DFT results

We ran r2SCAN on C at the grain boundary of a Σ3 (112)[1-10] symmetric tilt bicrystal of fcc Ir (interstitial, 1.38 solute atoms per nm²) and found that its closest C-Ir approach is 2.03 angstrom, its Bader partial charge on the C solute is -0.57 e and its increase in normal expansion over the pure, solute-free grain boundary is 0.04 angstrom.